{"compound": "AgZn3F8", "space_group": "Cm, No. 8", "method": "DFT-r2SCAN", "stiffness matrix element C46 [GPa]": 3.2}
{"compound": "AgHfO(PO4)", "space_group": "C2/c, No. 15", "method": "DFT-r2SCAN", "stiffness matrix element C11 [GPa]": 111, "stiffness matrix element C12 [GPa]": 83.1, "stiffness matrix element C13 [GPa]": 50.1, "stiffness matrix element C22 [GPa]": 271, "stiffness matrix element C23 [GPa]": 101, "stiffness matrix element C33 [GPa]": 179}
{"compound": "PdPt2Te4", "space_group": "C2/m, No. 12", "method": "DFT-r2SCAN", "stiffness matrix element C44 [GPa]": 31.7, "stiffness matrix element C55 [GPa]": 27.2, "stiffness matrix element C66 [GPa]": 16.6, "stiffness matrix element C15 [GPa]": -13.0, "stiffness matrix element C25 [GPa]": -6.1, "stiffness matrix element C35 [GPa]": -11.1}
{"compound": "LuCuIn", "space_group": "P-62m, No. 189", "method": "DFT-r2SCAN", "stiffness matrix element C11 [GPa]": 157, "stiffness matrix element C12 [GPa]": 41.8, "stiffness matrix element C13 [GPa]": 78.3, "stiffness matrix element C33 [GPa]": 102, "stiffness matrix element C44 [GPa]": 77.4}
{"compound": "CaY2SnC", "space_group": "P4/mmm, No. 123", "method": "DFT-r2SCAN", "stiffness matrix element C11 [GPa]": 178, "stiffness matrix element C12 [GPa]": 34.2, "stiffness matrix element C13 [GPa]": 25.1, "stiffness matrix element C33 [GPa]": 152, "stiffness matrix element C44 [GPa]": 56.8, "stiffness matrix element C66 [GPa]": 68.9}
{"compound": "WS8Cl6", "space_group": "P-1, No. 2", "method": "r2SCAN+rVV10", "stiffness matrix element C44 [GPa]": 8.7, "stiffness matrix element C55 [GPa]": 7.4, "stiffness matrix element C66 [GPa]": 9.5, "stiffness matrix element C14 [GPa]": -0.8, "stiffness matrix element C15 [GPa]": 0.0, "stiffness matrix element C16 [GPa]": 1.0}
{"compound": "YAuTe2", "space_group": "Cm, No. 8", "method": "r2SCAN+rVV10", "stiffness matrix element C44 [GPa]": 7.1, "stiffness matrix element C55 [GPa]": 13.9, "stiffness matrix element C66 [GPa]": 17.0, "stiffness matrix element C15 [GPa]": 11.1, "stiffness matrix element C25 [GPa]": 2.8, "stiffness matrix element C35 [GPa]": -7.9}
{"compound": "WTe3O12", "space_group": "P2, No. 3", "method": "DFT-r2SCAN", "stiffness matrix element C46 [GPa]": -10.1}
{"compound": "SrBi", "space_group": "P63/mmc", "method": "r2SCAN+rVV10", "stiffness matrix element C11 [GPa]": 53.7, "stiffness matrix element C12 [GPa]": 29.2, "stiffness matrix element C13 [GPa]": 16.7, "stiffness matrix element C33 [GPa]": 69.8, "stiffness matrix element C44 [GPa]": 22.1}
{"compound": "ZrNi5Si", "space_group": "P4/mmm, No. 123", "method": "DFT-r2SCAN", "stiffness matrix element C11 [GPa]": 263, "stiffness matrix element C12 [GPa]": 153, "stiffness matrix element C13 [GPa]": 142, "stiffness matrix element C33 [GPa]": 268, "stiffness matrix element C44 [GPa]": 75.2, "stiffness matrix element C66 [GPa]": 76.9}
{"compound": "ScCoBi", "space_group": "F-43m, No. 216", "method": "DFT-r2SCAN", "stiffness matrix element C11 [GPa]": 160, "stiffness matrix element C12 [GPa]": 45.8, "stiffness matrix element C44 [GPa]": 48.6}
{"compound": "MnNbSe4", "space_group": "C2/m", "method": "r2SCAN+rVV10", "stiffness matrix element C46 [GPa]": -10.0}
{"compound": "AgNi6S8", "space_group": "R-3", "method": "DFT-r2SCAN", "stiffness matrix element C15 [GPa]": 2.3}
{"compound": "BaAgSeF", "space_group": "P4/nmm", "method": "DFT-r2SCAN", "stiffness matrix element C11 [GPa]": 97.9, "stiffness matrix element C12 [GPa]": 28.8, "stiffness matrix element C13 [GPa]": 41.4, "stiffness matrix element C33 [GPa]": 61.9, "stiffness matrix element C44 [GPa]": 29.4, "stiffness matrix element C66 [GPa]": 19.9}
{"compound": "C12H10Li2N4O10", "space_group": "P2_1/m, No. 11", "method": "r2SCAN+rVV10", "stiffness matrix element C11 [GPa]": 35.9, "stiffness matrix element C12 [GPa]": 13.9, "stiffness matrix element C13 [GPa]": 22.3, "stiffness matrix element C22 [GPa]": 104, "stiffness matrix element C23 [GPa]": 31.6, "stiffness matrix element C33 [GPa]": 50.4}
{"compound": "Ba2Pd4Ga3Si", "space_group": "P-4m2, No. 115", "method": "DFT-r2SCAN", "stiffness matrix element C11 [GPa]": 111, "stiffness matrix element C12 [GPa]": 55.9, "stiffness matrix element C13 [GPa]": 57.4, "stiffness matrix element C33 [GPa]": 74.7, "stiffness matrix element C44 [GPa]": 31.8, "stiffness matrix element C66 [GPa]": 3.7}
{"compound": "BaCuAl2", "space_group": "Cmcm, No. 63", "method": "DFT-r2SCAN", "stiffness matrix element C44 [GPa]": 21.3, "stiffness matrix element C55 [GPa]": 53.9, "stiffness matrix element C66 [GPa]": 24.5}
{"compound": "CrFe2GaN", "space_group": "C2/m", "method": "DFT-r2SCAN", "stiffness matrix element C46 [GPa]": 1.2}
{"compound": "pakhomovskyite (Co3(PO4)2·8H2O)", "method": "r2SCAN+U+rVV10", "stiffness matrix element C11 [GPa]": 108, "stiffness matrix element C12 [GPa]": 23.1, "stiffness matrix element C13 [GPa]": 55.8, "stiffness matrix element C22 [GPa]": 64.2, "stiffness matrix element C23 [GPa]": 30.8, "stiffness matrix element C33 [GPa]": 129}
{"compound": "NaErGeO4", "space_group": "Pnma", "method": "DFT-r2SCAN", "stiffness matrix element C44 [GPa]": 47.0, "stiffness matrix element C55 [GPa]": 55.4, "stiffness matrix element C66 [GPa]": 53.8}
{"compound": "InRhF6", "space_group": "R-3, No. 148", "method": "DFT-r2SCAN", "stiffness matrix element C11 [GPa]": 65.9, "stiffness matrix element C12 [GPa]": 7.7, "stiffness matrix element C13 [GPa]": 38.2, "stiffness matrix element C33 [GPa]": 92.3, "stiffness matrix element C44 [GPa]": 49.6, "stiffness matrix element C14 [GPa]": -22.4}
{"compound": "MgMnGa2", "space_group": "P4/mmm, No. 123", "method": "DFT-r2SCAN", "stiffness matrix element C11 [GPa]": 131, "stiffness matrix element C12 [GPa]": 32.2, "stiffness matrix element C13 [GPa]": 45.7, "stiffness matrix element C33 [GPa]": 138, "stiffness matrix element C44 [GPa]": 27.4, "stiffness matrix element C66 [GPa]": 51.8}
{"compound": "C10H12N2NiO6S2", "space_group": "P-1, No. 2", "method": "r2SCAN+rVV10", "stiffness matrix element C45 [GPa]": -6.9, "stiffness matrix element C46 [GPa]": -2.0, "stiffness matrix element C56 [GPa]": 1.2}
{"compound": "CaLaNiGa", "space_group": "Amm2, No. 38", "method": "DFT-r2SCAN", "stiffness matrix element C11 [GPa]": 61.0, "stiffness matrix element C12 [GPa]": 45.8, "stiffness matrix element C13 [GPa]": 37.1, "stiffness matrix element C22 [GPa]": 63.5, "stiffness matrix element C23 [GPa]": 38.2, "stiffness matrix element C33 [GPa]": 52.1}